| compound | space group | theory | result |
|---|---|---|---|
| SrLiSF | P4/nmm | BEEF-vdW | elastic stiffness c13 29.98 GPa; elastic stiffness c33 73.02 GPa; elastic stiffness c44 29.48 GPa; polycrystalline Poisson's ratio ν (Hill average) 0.242; polycrystalline longitudinal elastic wave velocity vl 5.139 km/s; polycrystalline transverse sound velocity 2.998 km/s |
| ZnBa₂Si | R3m | DFT (PBEsol) | elastic stiffness c13 4.75 GPa; elastic stiffness c33 33.15 GPa; elastic stiffness c44 2.76 GPa; direction-averaged ωp 2.303 eV; unscreened plasma energy in the basal plane 2.370 eV; Drude plasma frequency for light polarized along c 2.163 eV |
| TiSi₃C₄ | P-4m2 | GFN1-xTB (tight binding) | elastic stiffness c13 133.3 GPa; elastic stiffness c33 259.1 GPa; elastic stiffness c44 83.73 GPa; polycrystalline Poisson's ratio ν (Hill average) 0.299; polycrystalline longitudinal elastic wave velocity vl 9.512 km/s; polycrystalline transverse sound velocity 5.090 km/s |
| NiRh | P4/mmm | DFT (PBEsol) | elastic stiffness c13 216.3 GPa; elastic stiffness c33 335.1 GPa; elastic stiffness c44 173.8 GPa; polycrystalline Poisson's ratio ν (Hill average) 0.298; polycrystalline longitudinal elastic wave velocity vl 6.168 km/s; polycrystalline transverse sound velocity 3.305 km/s |
| PbSWO₆ | P3 | hybrid DFT (HSE06) | elastic stiffness c13 24.39 GPa; elastic stiffness c33 39.66 GPa; elastic stiffness c44 19.50 GPa; polycrystalline Poisson's ratio ν (Hill average) 0.276; polycrystalline longitudinal elastic wave velocity vl 3.244 km/s; polycrystalline transverse sound velocity 1.804 km/s |
| MgCaPH | P4/nmm | LDA+SOC | elastic stiffness c13 35.38 GPa; elastic stiffness c33 56.61 GPa; elastic stiffness c44 35.76 GPa; polycrystalline Poisson's ratio ν (Hill average) 0.227; polycrystalline longitudinal elastic wave velocity vl 6.298 km/s; polycrystalline transverse sound velocity 3.744 km/s |
| GaAuSrBa | R3m | DFT (PBEsol) | elastic stiffness c13 8.85 GPa; elastic stiffness c33 16.12 GPa; elastic stiffness c44 3.54 GPa; direction-averaged ωp 2.516 eV; unscreened plasma energy in the basal plane 2.628 eV; Drude plasma frequency for light polarized along c 2.277 eV |
| Sr₂SbH | P4/nmm | DFT (PBEsol) | elastic stiffness c13 13.86 GPa; elastic stiffness c33 102.0 GPa; elastic stiffness c44 22.84 GPa; polycrystalline Poisson's ratio ν (Hill average) 0.201; polycrystalline longitudinal elastic wave velocity vl 4.029 km/s; polycrystalline transverse sound velocity 2.464 km/s |
| AlNi₂Nb | P4/mmm | hybrid DFT (HSE06) | elastic stiffness c13 150.4 GPa; elastic stiffness c33 278.5 GPa; elastic stiffness c44 127.7 GPa; polycrystalline Poisson's ratio ν (Hill average) 0.304; polycrystalline longitudinal elastic wave velocity vl 6.317 km/s; polycrystalline transverse sound velocity 3.354 km/s |
| BiNa₂AgBr₆ | R3 | DFT (PBEsol) | elastic stiffness c13 20.34 GPa; elastic stiffness c33 32.75 GPa; elastic stiffness c44 7.35 GPa; polycrystalline Poisson's ratio ν (Hill average) 0.377; polycrystalline longitudinal elastic wave velocity vl 2.667 km/s; polycrystalline transverse sound velocity 1.185 km/s |
| Hf2SbS | R3m | DFT (PBEsol) | elastic stiffness c13 112.1 GPa; elastic stiffness c33 213.6 GPa; elastic stiffness c44 89.66 GPa; direction-averaged ωp 4.939 eV; unscreened plasma energy in the basal plane 4.923 eV; Drude plasma frequency for light polarized along c 4.969 eV |
| Zn₃Be₂S₄Se | I-4m2 | DFT (PBEsol) | elastic stiffness c13 64.19 GPa; elastic stiffness c33 123.2 GPa; elastic stiffness c44 55.52 GPa; polycrystalline Poisson's ratio ν (Hill average) 0.280; polycrystalline longitudinal elastic wave velocity vl 5.922 km/s; polycrystalline transverse sound velocity 3.272 km/s |
| Zn₅BeSe₆ | P3m1 | DFT (PBEsol) | elastic stiffness c13 38.33 GPa; elastic stiffness c33 134.6 GPa; elastic stiffness c44 25.32 GPa; polycrystalline Poisson's ratio ν (Hill average) 0.304; polycrystalline longitudinal elastic wave velocity vl 4.520 km/s; polycrystalline transverse sound velocity 2.400 km/s |
| GaInSc₂O₆ | P-3m1 | SG4 | elastic stiffness c13 85.62 GPa; elastic stiffness c33 261.1 GPa; elastic stiffness c44 62.96 GPa; polycrystalline Poisson's ratio ν (Hill average) 0.380; polycrystalline longitudinal elastic wave velocity vl 6.665 km/s; polycrystalline transverse sound velocity 2.930 km/s |
| ordered Ge₀.₃Si₀.₇ | R3m | GFN1-xTB (tight binding) | elastic stiffness c13 45.29 GPa; elastic stiffness c33 149.4 GPa; elastic stiffness c44 37.15 GPa; polycrystalline Poisson's ratio ν (Hill average) 0.277; empirically estimated Vickers hardness 6.355 GPa; polycrystalline longitudinal elastic wave velocity vl 6.702 km/s |
| Zr₂GeC | R3m | DFT (PBEsol) | elastic stiffness c13 97.45 GPa; elastic stiffness c33 274.8 GPa; elastic stiffness c44 97.52 GPa; polycrystalline Poisson's ratio ν (Hill average) 0.242; polycrystalline longitudinal elastic wave velocity vl 6.354 km/s; polycrystalline transverse sound velocity 3.705 km/s |